Simulation summary

crystal	method	remark	result
individual Al ad-atom on Al(111) whose topmost layer has one in four atoms replaced by Mn	RPBE	not checked against measurements; the adatom is metastable, as it's lower once it enters or rearranges the surface; the adatom is partly embedded, or the surface buckles under it; the added element's arrangement is assumed	minimum activation energy for surface diffusion by hopping 0.523 eV; adatom–surface atom exchange barrier, Eex 0.408 eV
isolated Au(ads) on biaxially strained Ti(0001) (ε = −3%, compressive)	r²SCAN+rVV10	not checked against measurements; the clean slab's structure differs between functionals	minimum activation energy for surface diffusion by hopping 0.050 eV
isolated W adatom on Ru(0001) with 25% Pd in the top layer	PBEsol	not checked against measurements; the added element's arrangement is assumed	minimum activation energy for surface diffusion by hopping 1.676 eV
single Al adatom on bare rutile TiO2(110)	r²SCAN+rVV10	this method missed its lab check on barriers; the adatom is metastable, as it's lower once it enters or rearranges the surface; may depend on the cell and k-mesh; depends on the slab's thickness	minimum activation energy for surface diffusion by hopping 0.728 eV; activation energy for adatom hopping in the second easiest direction 2.158 eV
one Ge adatom on bare α-quartz SiO2(0001) with a siloxane-closed (Si–O–Si) termination	rev-vdW-DF2	the same calculation in r2SCAN+rVV10 missed its lab check on barriers	minimum activation energy for surface diffusion by hopping 0.153 eV; activation energy for adatom hopping in the second easiest direction 0.165 eV
chlorine adatom on rhodium (100)	RPBE	the same calculation in r2SCAN+rVV10 missed its lab check on barriers	minimum activation energy for surface diffusion by hopping 0.092 eV
a single Ru adatom on bare GaAs(110)	rev-vdW-DF2	the same calculation in r2SCAN+rVV10 missed its lab check on barriers; the adatom is only metastable, as it can enter the surface; a lower site may have been missed; the adatom is metastable, as it's lower once it enters or rearranges the surface; it may sink or react before it hops; it lies within the top layers, so is no ordinary adatom; assumes that the spin changes freely along the path; functionals disagree on its spin	minimum activation energy for surface diffusion by hopping 0.966 eV
isolated palladium adatom on a two-layer pseudomorphic palladium film on the (110) surface of molybdenum	RPBE	not checked against measurements; the adatom is partly embedded, or the surface buckles under it; probably depends on the cell's size; the added element's arrangement is assumed	minimum activation energy for surface diffusion by hopping 0.396 eV; adatom–surface atom exchange barrier, Eex 1.048 eV
isolated Mo adatom on Cu(100) with 25% W in the top layer	PBEsol	not checked against measurements; a lower route may have been missed; a lower site may have been missed; the adatom is metastable, as it's lower once it enters or rearranges the surface; it may sink or react before it hops; the adatom is partly embedded, or the surface buckles under it; probably depends on the cell's size; the added element's arrangement is assumed	minimum activation energy for surface diffusion by hopping 0.692 eV
a single Al adatom on 4H-SiC(0001), with one H on each top Si atom	HSE06//r²SCAN+rVV10	the same calculation in r2SCAN+rVV10 missed its lab check on barriers	minimum activation energy for surface diffusion by hopping 0.009 eV
single Sn adatom on θ-TaN(0001), with a full layer of NH in the places of the next N	rev-vdW-DF2	the same calculation in r2SCAN+rVV10 missed its lab check on barriers; an idealized termination	minimum activation energy for surface diffusion by hopping 0.381 eV
single Zn adatom on Si(100)-(2×1), with one OH and one H on each dimer, and every OH on the same side of the row	PBEsol	the same calculation in r2SCAN+rVV10 missed its lab check on barriers; the adatom is only metastable, as it can react with the surface; the search for paths was incomplete; a saddle lies slightly off the traced path	minimum activation energy for surface diffusion by hopping 0.194 eV
isolated Mg adatom on single-layer WSe2	PBEsol	the same calculation in r2SCAN+rVV10 missed its lab check on barriers	minimum activation energy for surface diffusion by hopping 0.065 eV
individual Sn atom on an uncovered MgO(100) substrate	HSE06//r²SCAN+rVV10	the same calculation in r2SCAN+rVV10 missed its lab check on barriers; assumes that the spin changes freely along the path	minimum activation energy for surface diffusion by hopping 0.726 eV
individual Mn atom on an uncovered NiAl(110) substrate	RPBE	the same calculation in r2SCAN+rVV10 missed its lab check on barriers	minimum activation energy for surface diffusion by hopping 0.379 eV; activation energy for adatom hopping in the second easiest direction 0.462 eV
a single Ta adatom on Ir(111) under 3% of biaxial compression	PBEsol	not checked against measurements	minimum activation energy for surface diffusion by hopping 0.492 eV